DFT results

InAlP2:Sn (P-4m2, 12.5% of In sites, [Sn] = 1.4×10²¹ cm⁻³), ordered-alloy model without spin-orbit coupling, periodic arrangement of neutral dopant atoms, undoped bulk r2SCAN cell dimensions by r2SCAN (remark: not checked against measurements) -> energy of the conduction valley at 0.21 of the way from Γ to Z relative to the band edge (undoped host) 0.133 eV, change on doping in the energy of the conduction valley at 0.21 of the way from Γ to Z relative to the band edge -0.015 eV, energy of the conduction valley at R relative to the band edge (undoped host) 0.264 eV
α-cristobalite SiO2(101) surface with 4.9 single silanol groups per nm², band of the C-C stretch of CH bonded to two C and Ru (the lower in wavenumber of 2 such; one mode per cell) at the reacting site before the step O-Ru(C5H5)* + H2O → O-Ru(OH)* + CpH (earlier: RuCp2 binds at O-H and loses Cp as CpH), 1.6 nm² surface cell by rev-vdW-DF2 (remark: such values missed their lab check in r2SCAN+rVV10) -> harmonic wavenumber 1095 cm-1
amorphous InGaZnO_x (In/Ga/Zn molar ratio 3/2/1), In atom (bonded to 5 O; 3.04 Å from the defect) at interstitial H (charge +1; as a hydroxyl; nearest metals In at 2.6 Å, In at 2.6 Å, Ga at 2.6 Å, Ga at 2.7 Å and In at 3.0 Å) by r2SCAN (remark: not checked against measurements; a learned potential made the glass; without the cell's charged background, about 0.2 eV higher per unit of positive charge; with the core hole its sign may differ) -> initial-state In 1s binding-energy shift (relative to its element's mean in the defect-free film) 0.28 eV, initial-state In 1s binding-energy shift (relative to the same atom without the defect) 0.23 eV
C (Fd-3m), B on C's site next to Ge on C's site, charge 0, spin 1/2, about C3v symmetry, nucleus: C with 4 C at 1.53 to 1.54 Å, 3.69 Å from the atom with the most spin, mean of 3 alike by r2SCAN on HSE06 geometries (remark: in a test radical the isotropic part was over 25% off the all-electron value) -> isotropic ¹³C hyperfine coupling a 9.01 MHz, axial ¹³C hyperfine coupling b (A∥ = a + 2b) 1.98 MHz
Si0.5Ge0.5(100) passivated with OH on the Si end and H on the Ge end of every dimer, switching sides from one dimer to the next in the row, Cl atom (bonded to H and 3 F) of intact adsorbed ClF3, θ = 0.82 nm⁻² by HSE06 ΔSCF on r2SCAN+rVV10 geometries (remark: not checked against measurements; one random arrangement of the alloy; at best metastable, as a reacted form is lower; less sure, as electrons probably drifted into a level that the hole pulls down) -> core-level Cl 2p3/2 binding-energy shift (relative to Cl bonded to 3 F in gaseous ClF3) -6.23 eV
diamond cubic Si (Fd-3m, #227), complex formed by Te on a lattice site and Se on a lattice site (Te_Si–Se_Si), overall spin moment 1 μB when the defect charge is +1, 0 μB when it is 0 by DD-r2SCAN (remark: depends on the cell's size) -> transition level above valence band (+1/0) 1.00 eV, transition level below conduction band (+1/0) 0.14 eV
amorphous In-Zn oxide (In:Zn = 1:2), Zn atom (bonded to 4 O; 2.74 Å from the defect) at an O vacancy holding one H (charge +1; as H on metal; the missing O was bonded to 1 In and 3 Zn; nearest metals Zn at 1.7 Å, In at 1.9 Å, Zn at 2.2 Å, Zn at 2.7 Å and In at 3.3 Å) by r2SCAN (remark: such values missed their lab check; a learned potential made the glass) -> quadrupole coupling C_Q of ⁶⁷Zn 25.6 MHz, field-gradient asymmetry η 0.43
reaction Ti(N(CH3)2)2Cl2* → Ti(CH3NCH2)(N(CH3)2)Cl2* + H* on Si-terminated C54-TiSi2(111) precovered with 8.8 Si per nm², supercell area of 1.36 nm² by r2SCAN+rVV10//rev-vdW-DF2 (remark: the same calculation in rev-vdW-DF2 missed its lab check on clean surfaces' barriers; it binds differently on the clean surface) -> energy of the transition state less that on the clean surface, both relative to the gas 0.61 eV
amorphous indium gallium oxide with an atomic In:Ga ratio of 2:1, O atom (bonded to 3 In and 1 Ga; to 2 In and 1 Ga without the defect; 2.41 Å from the defect) at an O vacancy (charge +2; the missing O was bonded to 2 In and 2 Ga; nearest metals In at 1.8 Å, Ga at 2.1 Å, In at 2.2 Å, Ga at 2.6 Å and Ga at 3.4 Å) by r2SCAN (remark: such values missed their lab check; a learned potential made the glass; includes a lasting rearrangement of the glass) -> quadrupole coupling C_Q of ¹⁷O 4.17 MHz, field-gradient asymmetry η 0.69
amorphous InGaZnO_x (In/Ga/Zn molar ratio 1/4/1), Ga atom (with a share of the trapped electrons; neighbours O at 1.85, 1.86 and 1.89 Å; nearest metal In at 2.53 Å; 3.61 Å from the defect) at interstitial H (charge -1; as a hydroxyl; nearest metals Ga at 2.5 Å, Ga at 2.7 Å, In at 2.7 Å, In at 2.7 Å and Zn at 2.8 Å) by r2SCAN ΔSCF (remark: not checked against measurements; a learned potential made the glass; metals trap two of the electrons, and in HSE06 such forms are almost never as stable as charge +1; includes a lasting rearrangement of the glass; without the cell's charged background, about 0.2 eV higher per unit of positive charge) -> core-level Ga 2p binding-energy shift (relative to its element's mean in the defect-free film) -0.29 eV
m-HfO2, complex formed by Zr replacing Hf and Ta replacing Hf (Zr_Hf–Ta_Hf), charge +1, atom: Ta with 7 O at 1.94 to 2.21 Å, part of the defect by r2SCAN -> Bader charge of Ta (ground state) 2.94 e
pristine Ir(111), ordered monolayer of the amine C6H7N (R-NH2 → RNH2*, R = phenyl), coverage 5.24 molecules nm⁻², 2 per surface cell by optB88-vdW on rev-vdW-DF2 geometries (remark: not checked against measurements; a thicker slab probably binds a little more strongly; not every molecule is bonded to the surface) -> reaction energy per molecule (from the uncoated surface and the gas, negative if favourable) -1.14 eV
OH-terminated MgO(111) (initial bridging hydroxyl density 13.1 nm⁻²) with HCl adsorbed at a coverage of 1.1 nm⁻², 0.92 nm² supercell by r2SCAN+rVV10 -> mean Bader charge before the modification (surface O bonded to 1 H of the added atoms) -1.43 e, mean Bader charge after the modification (surface O bonded to 1 H of the added atoms) -1.38 e, mean length of the intact back bonds to Mg before the modification (surface O bonded to 1 H of the added atoms) 2.016 Å, mean length of the intact back bonds to Mg after the modification (surface O bonded to 1 H of the added atoms) 2.236 Å
reaction Al(CH3CH(CH2)CH3)Cl2* → Al(CH3CH(CH2)CH3)Cl* + Cl* on Al/Cu-terminated η2-CuAl(001) (axes b < c < a) by r2SCAN+rVV10//rev-vdW-DF2 (remark: this method puts whole depositions too far uphill) -> reaction energy (each species adsorbed separately) 0.42 eV
Σ3 (111)[1-10] symmetric tilt grain boundary of CsCl-structured NiAl with substitutional Sn on Ni sites, areal solute density 1.76 atoms/nm² by r2SCAN -> shortest Sn-Ni distance 2.37 Å, shortest Sn-Al distance 2.69 Å, Bader charge of the Sn solute -1.08 e, expansion normal to the boundary, relative to the clean one 0.20 Å
glassy HfAl2O5, reaction Hf-O + H2 → Hf-H + H-O of one molecule with one Hf-O bond, one representative bond of length 2 Å between the attacked Hf (bound to 7 O) and the departing O (bound to 1 Al and 2 Hf, at 103° and 121° to the bond) by r2SCAN+rVV10 (remark: a learned potential made the glass) -> zero-point correction to the energy of the molecule beside the bond before it reacts (relative to the free gas and the empty glass) 0.21 eV
4H-SiC (P63mc), Si on C's site next to interstitial F, on the quasi-cubic site of C, net spin 1 μB at charge +2 and 0 μB at charge +1, in a metastable form at charge +1 by r2SCAN (remark: one charge is never the lowest (negative U); one charge would lose its carrier to a band; such values missed their lab check) -> relaxation energy (charge +2, from the geometry of charge +1) 0.42 eV, Huang Rhys factor (charge +2, from the geometry of charge +1) 11, effective phonon energy (charge +2, along the +2/+1 configuration coordinate) 33 meV, relaxation energy (charge +1, from the geometry of charge +2) 0.75 eV, Huang Rhys factor (charge +1, from the geometry of charge +2) 16, effective phonon energy (charge +1, along the +2/+1 configuration coordinate) 45 meV
Al2Au (Fm-3m, #225), cubic fluorite, shear plane (111), shear direction [11-2], all other σij = 0 by r2SCAN -> shear modulus (at small strain) 34 GPa
B-O5Ta2 (C2/c, #15), Bi replacing Ta (Bi_Ta) by DD-RSH-CAM (remark: a further charge may be stable) -> highest stable charge 1 e
N2 adsorbed on Al/Co-terminated CoAl(110) precovered with 5.5 Al(CH3) per nm², 0.91 nm² cell by r2SCAN+rVV10//rev-vdW-DF2 (remark: the same calculation in rev-vdW-DF2 missed its lab check on clean surfaces; the slab's lower magnetic state isn't used) -> adsorption energy (negative if bound) -1.08 eV, change in adsorption energy from the clean surface (positive if weaker) -0.02 eV
water attack on cluster-modeled TiO2 (TiF3-OTi(OH)3) with Ti-O bond rupture in aqueous solution, extra explicit H2O: 3, medium: pure water, reaction: hydrolysis by r2SCAN-D4/SMD//B3LYP-D4 (remark: this method missed its lab check; the change with temperature is unreliable; the metal has fewer neighbors than in many solids, so may react far more easily than its film; the metal may hold too few waters; ωB97M-V's barriers on metals are below measured ones; forms with a further bridge, which can be much lower, were left out) -> log10 of the Eyring rate per bond in s⁻¹ (80 °C, in pure water) 5.7, log10 of the Eyring rate per bond in s⁻¹ (160 °C, in pure water) 7.0
the reaction CH2C(CH2)NH* → CH2C(CH2)N* + H* on Ni/Si-terminated NiSi(010) (axes b < a < c) by RPBE//rev-vdW-DF2 -> activation barrier from the adsorbed reactant 1.17 eV
InGaZnO4 (amorphous, surface OH: 6.9 nm⁻²), band of the antisymmetric C-H stretch of CH2 bonded to C and O (3 modes per cell) at the reacting site after the step O-H* + Si(OEt)4 → O-Si(OEt)3* + EtOH, 1.2 nm² surface cell by PBEsol (remark: not checked against measurements; one small patch, and a learned potential made the glass; the product may have lower forms) -> infrared intensity (per cell, field normal to the surface) 8.5 km/mol
Si3Ge:Be (P-4m2, [Be] = 7.5×10²⁰ cm⁻³, 6.25% of Ge sites), ordered-alloy model without spin-orbit coupling, periodic arrangement of neutral dopant atoms, undoped bulk r2SCAN cell dimensions by r2SCAN (remark: not checked against measurements) -> band velocity relative to the undoped band's (corrected for the array's band folding, at the Fermi surface) 0.98, spectral weight kept by the unfolded band (at the Fermi surface) 85 %, share of the band on Be (at the Fermi surface) 5.3 %, share of the band on the replaced atom before doping (at the Fermi surface) 2.1 %
nitrogen vacancy (V_N) in the vicinity of the Al2SiO5/GaN(0001) interface, depth 1.5 Å in GaN, interface 1 = Ga-polar (0001) GaN meeting Al2SiO5, 4 Ga nearest neighbours by HSE06 (remark: one site in one model; shallow levels aren't counted; the defect moves or rebonds away from this site; includes a wider rearrangement of the stack) -> stable charge with the Fermi level at the VBM of GaN 3 e, stable charge with the Fermi level at the CBM of GaN -1 e
the reaction NH3* → NH2* + H* on Mo(321) precovered with 9.0 CO per nm², 1.11 nm² cell by RPBE//rev-vdW-DF2 (remark: the layer has a lower arrangement that the search missed; the search may have missed a lower arrangement of the layer; any barrier to entering the layer is left out) -> energy of the transition state relative to the gas-phase reactant 0.90 eV
SiH2Cl2 adsorbed on Si-terminated IrSi(011) (axes b < a < c) precovered with 7.6 Si per nm², supercell area of 1.57 nm² by rev-vdW-DF2 (remark: this method missed its lab check on clean surfaces; an adsorbed state may be short-lived) -> change in adsorption energy from the clean surface (positive if weaker) 0.01 eV
HCO on ruthenium(0001) with a chd precoverage of 1.3 per nm², 1.59 nm² cell, chd: 1,3-cyclohexadiene by r2SCAN+rVV10//rev-vdW-DF2 (remark: the same calculation in rev-vdW-DF2 missed its lab check on clean surfaces; an adsorbed state may be short-lived; the search may have missed a lower arrangement of the layer) -> formation energy (against CH4(g), H2O(g) and H2(g)) 1.22 eV
amorphous indium zinc oxide with an atomic In:Zn ratio of 1:5, O atom (neighbours Zn at 1.94 Å (which has 4 O), Zn at 1.98 Å (4 O), Zn at 2.02 Å (3 O), Zn at 2.07 Å (4 O); 2.95 Å from the defect) at an O vacancy holding one H (charge +1; as H on metal; the missing O was bonded to 1 In and 3 Zn; nearest metals Zn at 2.0 Å, Zn at 2.2 Å, In at 2.6 Å, Zn at 2.7 Å and Zn at 3.2 Å) by LAK ΔSCF on r2SCAN geometries (remark: not checked against measurements; a learned potential made the glass; without the cell's charged background, about 0.2 eV higher per unit of positive charge) -> core-level O 1s binding-energy shift (relative to its element's mean in the defect-free film) -0.04 eV
amorphous gallium zinc oxide with an atomic Ga:Zn ratio of 5:1, Ga atom (bonded to 4 O; 3.16 Å from the defect) at an O vacancy holding one H (charge +1; as H on metal; the missing O was bonded to 2 Ga and 1 Zn; nearest metals Ga at 1.6 Å, Zn at 2.3 Å, Ga at 2.8 Å, Ga at 2.8 Å and Ga at 3.2 Å) by r2SCAN (remark: such values missed their lab check; a learned potential made the glass) -> quadrupole coupling C_Q of ⁷¹Ga -11.4 MHz, field-gradient asymmetry η 0.77
interfacial N dangling bond backed by three Ga, with F added, in Al2O3/Al0.25Ga0.75N(0001), at a depth of 1.2 Å in Al0.25Ga0.75N, measured from interface 2 between its N face (000-1) and Al2O3 by TASK (remark: one site in one model; shallow levels aren't counted; a lower structure may be missing; the passivant doesn't stay bonded at the defect; the defect moves or rebonds away from this site; its depth differs with its charge) -> stable charge with the Fermi level at the VBM of Al0.25Ga0.75N 0.00 e, stable charge with the Fermi level at the CBM of Al0.25Ga0.75N -2 e
reaction of H3PO4 with Zn(OH)(H2O)2–SH (model compound for ZnS) that cleaves the Zn–S linkage in aqueous solution, +3 explicit H₂O, c(etchant) = 1 mol/L, metal first coordinates the entering group, alternative to the most favorable path found by ωB97M-V/C-PCM//B3LYP-D4 (remark: this method missed its lab check; the metal has fewer neighbors than in many solids, so may react far more easily than its film; the metal may hold too few waters; ωB97M-V's barriers on metals are below measured ones) -> Gibbs energy barrier at 25 °C (largest rise from the reactants or any minimum reached first) 72.2 kJ/mol